First-principles data

Crystal; Symmetry; Method; Result
Na4Al3Ge3O12Cl; P-43n; r2SCAN meta-GGA; "field gradient Vzz (Na) -0.112 ×10²¹ V/m²; field gradient's asymmetry (Na) 0.00; quadrupole coupling size (Na) 0.282 MHz; highest NQR line (Na) 0.141 MHz; field gradient Vzz (Al) -0.089 ×10²¹ V/m²; field gradient's asymmetry (Al) 0.00"
Mg3Rh2CuIn3; P-62m; r2SCAN meta-GGA; "field gradient Vzz (Cu) 2.10 ×10²¹ V/m²; field gradient's asymmetry (Cu) 0.00; quadrupole coupling size (Cu) 11.1 MHz; highest NQR line (Cu) 5.57 MHz; field gradient Vzz (In) 12.0 ×10²¹ V/m²; field gradient's asymmetry (In) 0.06"
PaRu2Au; P4/mmm; r2SCAN meta-GGA; "field gradient Vzz (Ru) -8.00 ×10²¹ V/m²; field gradient's asymmetry (Ru) 0.08; quadrupole coupling size (Ru) 89.0 MHz; highest NQR line (Ru) 26.7 MHz"
Ga2AlCrSe6; C2/c; r2SCAN meta-GGA; "field gradient Vzz (Ga) 3.88 ×10²¹ V/m²; field gradient's asymmetry (Ga) 0.75; quadrupole coupling size (Ga) 16.1 MHz; highest NQR line (Ga) 8.75 MHz; field gradient Vzz (Al) -1.42 ×10²¹ V/m²; field gradient's asymmetry (Al) 0.08"
Sr2NiAsN; P4/mmm; r2SCAN meta-GGA; "field gradient Vzz (Sr) 7.91 ×10²¹ V/m²; field gradient's asymmetry (Sr) 0.53; quadrupole coupling size (Sr) 58.3 MHz; highest NQR line (Sr) 9.50 MHz; field gradient Vzz (Ni) -2.39 ×10²¹ V/m²; field gradient's asymmetry (Ni) 0.00"
CdPt3O6; Cmmm; r2SCAN meta-GGA; "field gradient Vzz (Cd) -10.1 ×10²¹ V/m²; field gradient's asymmetry (Cd) 0.85"
Ti2Nb6Mo; P-1; r2SCAN meta-GGA; "field gradient Vzz (Ti) 1.04 ×10²¹ V/m²; field gradient's asymmetry (Ti) 0.48; quadrupole coupling size (Ti) 6.21 MHz; highest NQR line (Ti) 1.30 MHz; field gradient Vzz (Mo) 3.17 ×10²¹ V/m²; field gradient's asymmetry (Mo) 0.45"
La2MoO6; C2/c; r2SCAN meta-GGA; "field gradient Vzz (Mo) -8.42 ×10²¹ V/m²; field gradient's asymmetry (Mo) 0.76; quadrupole coupling size (Mo) 4.48 MHz; highest NQR line (Mo) 1.23 MHz"
Ti3TaMn2; P4/mmm; r2SCAN meta-GGA; "field gradient Vzz (Ta) 0.26 ×10²¹ V/m²; field gradient's asymmetry (Ta) 0.00; quadrupole coupling size (Ta) 20.1 MHz; highest NQR line (Ta) 4.30 MHz; field gradient Vzz (Mn) 1.38 ×10²¹ V/m²; field gradient's asymmetry (Mn) 0.00"
Cs3Sn4Cl12; Im-3m; r2SCAN+rVV10; "field gradient Vzz (Cs) 0.86 ×10²¹ V/m²; field gradient's asymmetry (Cs) 0.00; quadrupole coupling size (Cs) 0.072 MHz; highest NQR line (Cs) 0.015 MHz; field gradient Vzz (Sn) 1.65 ×10²¹ V/m²; field gradient's asymmetry (Sn) 0.00"
Sc2MgNb; Cmmm; r2SCAN meta-GGA; "field gradient Vzz (Sc) -1.90 ×10²¹ V/m²; field gradient's asymmetry (Sc) 0.91; quadrupole coupling size (Sc) 10.1 MHz; highest NQR line (Sc) 1.98 MHz; field gradient Vzz (Mg) -1.49 ×10²¹ V/m²; field gradient's asymmetry (Mg) 0.41"
Ni4As; I4/m; r2SCAN meta-GGA; "field gradient Vzz (Ni) 3.57 ×10²¹ V/m²; field gradient's asymmetry (Ni) 0.71; quadrupole coupling size (Ni) 14.0 MHz; highest NQR line (Ni) 7.55 MHz; field gradient Vzz (As) 3.76 ×10²¹ V/m²; field gradient's asymmetry (As) 0.00"